Task: estimate the ωB97X-D3(BJ) result for gaseous Li(OAc)⁺ (doublet, cation of: (acetato)lithium).
Answer: shortest centre–ligand Li–O bond distance 2.050 Å, longest Li(center)–O(ligand) distance 2.102 Å and O-Li-O bond angle 58 deg

Q: What does optB88-vdW//rev-vdW-DF2 give for adsorbed CH₃CH₂CH₃ on Mo(110) (remark: the same calculation in rev-vdW-DF2 missed its lab check)?
A: The adsorption energy (negative values indicate binding) is -0.44 eV and the ΔEf [CH₄(g)/H₂(g) reference] is 0.90 eV.

Q: What does RPBE give for H₂ on bare C54-phase TiSi₂(001) (intact molecule, surface coverage 0.64 nm^-2) (remark: not checked against measurements; the thin slab distorts; the surface is metastable, as it has a lower form)?
A: The E_ads (negative for stable adsorption) is -0.17 eV.

Task: estimate the r2SCAN meta-GGA result for an In atom (bonded to 5 O; to 6 O without the defect; 3.87 Å from the defect) at interstitial H (charge -1; as H on metal; nearest metals Zn at 1.9 Å, In at 1.9 Å, In at 2.1 Å, In at 3.2 Å and In at 3.3 Å) in amorphous In-Ga-Zn oxide (In:Ga:Zn = 2:2:1) (remark: not checked against measurements; a learned potential made the glass; usually not the lowest form at this charge; without the cell's charged background, about 0.2 eV higher per unit of positive charge; with the core hole its sign may differ).
Answer: initial-state In 1s core-level binding energy shift relative to the In average in the defect-free film 0.19 eV and In 1s binding energy shift without final-state effects, relative to the same atom in the absence of the defect 0.00 eV

Q: What does r2SCAN meta-GGA give for wurtzite-type AlN doped with hafnium on 8.33% of the cation sites and carbon on 8.33% of the anion sites (σ = 0, single SQS configuration, Al₄₄Hf₄C₄N₄₄) (remark: the same calculation in r2SCAN+rVV10 missed its lab check)?
A: The kt2 (electromechanical coupling) is 10.3 %.

Q: What does r2SCAN+rVV10 give for the etch step (*N)2SiF2 + HF(g) + NH3(g) → (*N)SiF3 + *NH + NH3(g) (HF breaking the Si-N back bond, with NH3 as the proton's relay; once the site has reacted with 1 HF; the site also has a dative bond to *NH2) on β-Si3N4(0001) with 6.0 OH and 6.0 NH per nm² (1.50 nm² cell) (remark: one edge is a state of the slab's back; the surface is metastable, as it has a lower form)?
A: The energy of the highest occupied state of the initial slab, referenced to vacuum is -6.40 eV, the E_LUMO − E_vac of the slab before reaction is -1.77 eV, the slab HOMO energy vs. vacuum after reaction, with any gas-phase product removed is -6.21 eV and the E_LUMO − E_vac of the slab (after the step, any gaseous product desorbed) is -1.58 eV.

Task: estimate the LAK on r2SCAN geometries result for an O atom (bonded to 2 In, 1 Ga and 1 Zn; 3.01 Å from the defect) at interstitial H (charge -1; as a hydroxyl; nearest metals Zn at 2.3 Å, Ga at 2.4 Å, Zn at 2.6 Å, Ga at 2.7 Å and Zn at 2.7 Å) in a-InGaZnO₄ (remark: such values missed their lab check; a learned potential made the glass; the structure isn't a minimum in HSE06; it may ionize in a larger cell; metals trap two of the electrons, and in HSE06 such forms are almost never as stable as charge +1; includes a lasting rearrangement of the glass; the sign means little, as η is near 1).
Answer: ¹⁷O NMR quadrupolar coupling parameter C_Q 1.57 MHz

Task: estimate the r2SCAN-D4//ωB97X-D3(BJ) result for electron-impact ion-pair formation from gas-phase Ni(CO)₃(PF₃) yielding Ni(CO)₃⁺ and PF₃⁻ (remark: not checked against measurements; the double hybrid and the other functionals disagree).
Answer: thermochemical threshold Eth(0 K) 10.15 eV